[r2SCAN+U] Ba2HfMoO6 (P4/mmm, #123): crystallographic density Dx = 7.61 g/cm^3, E_compound − E_competing phases = 18 meV per atom, density of states at the Fermi level = 0.08 per eV per atom
[r2SCAN+rVV10] Cs2CaCl4 (Pbam): crystallographic density Dx = 3.06 g/cm^3, E_compound − E_competing phases = 49 meV per atom, cohesive energy (E_coh) = 3.83 eV atom⁻¹
[r2SCAN+rVV10] Hg4CdO4 (C2/m, #12): crystallographic density Dx = 10.82 g/cm^3, E_compound − E_competing phases = 24 meV per atom, cohesive energy (E_coh) = 2.32 eV atom⁻¹
[r2SCAN] Bi2ThO4Se (P4/mmm, #123): crystallographic density Dx = 9.50 g/cm^3, E_compound − E_competing phases = 34 meV per atom, cohesive energy (E_coh) = 5.22 eV atom⁻¹
[r2SCAN] K3CuZn2As3 (P-62m, #189): crystallographic density Dx = 3.82 g/cm^3, E_compound − E_competing phases = 39 meV per atom, cohesive energy (E_coh) = 2.50 eV atom⁻¹, density of states at the Fermi level = 0.20 per eV per atom
[LDA] Ta2NiBe2 (P4/mbm, #127): crystallographic density Dx = 12.28 g/cm^3, density of states at the Fermi level = 0.42 per eV per atom
[r2SCAN] Ba2NiTaO6 (Fm-3m, #225): crystallographic density Dx = 7.84 g/cm^3, E_compound − E_competing phases = 74 meV per atom, cohesive energy (E_coh) = 6.08 eV atom⁻¹, density of states at the Fermi level = 0.14 per eV per atom
[r2SCAN] NaCa2ReH6 (P21/c, #14): crystallographic density Dx = 4.53 g/cm^3, E_compound − E_competing phases = 15 meV per atom, cohesive energy (E_coh) = 3.16 eV atom⁻¹
[r2SCAN] cesium carbonate (Cs2CO3) (P21/c, #14): crystallographic density Dx = 4.26 g/cm^3, cohesive energy (E_coh) = 4.80 eV atom⁻¹ [experiment: density = 4.24 g/cm³]
[r2SCAN+rVV10] CsTlY2Te4 (P2/m): crystallographic density Dx = 5.74 g/cm^3, E_compound − E_competing phases = 40 meV per atom, cohesive energy (E_coh) = 4.15 eV atom⁻¹
[r2SCAN] NaVP2S6 (P2/c): crystallographic density Dx = 2.26 g/cm^3, E_compound − E_competing phases = 39 meV per atom, cohesive energy (E_coh) = 3.75 eV atom⁻¹
[r2SCAN] Sr7Co2O10 (Imm2, #44): crystallographic density Dx = 5.29 g/cm^3, E_compound − E_competing phases = 33 meV per atom, cohesive energy (E_coh) = 5.20 eV atom⁻¹, density of states at the Fermi level = 0.17 per eV per atom
[r2SCAN] LaRuAgP2 (P4/nmm, #129), no spin: crystallographic density Dx = 7.29 g/cm^3, cohesive energy (E_coh) = 4.91 eV atom⁻¹, density of states at the Fermi level = 0.38 per eV per atom
[r2SCAN+U] Ba2CoFeO6 (R-3m, #166): crystallographic density Dx = 6.32 g/cm^3, E_compound − E_competing phases = 30 meV per atom
[r2SCAN] Fe3NiSi4 (R3, #146): crystallographic density Dx = 6.50 g/cm^3, E_compound − E_competing phases = -10 meV per atom, cohesive energy (E_coh) = 5.01 eV atom⁻¹, density of states at the Fermi level = 0.18 per eV per atom
[r2SCAN] Zr2V3Si3B (Cmcm, #63): crystallographic density Dx = 5.63 g/cm^3, cohesive energy (E_coh) = 5.79 eV atom⁻¹, density of states at the Fermi level = 0.26 per eV per atom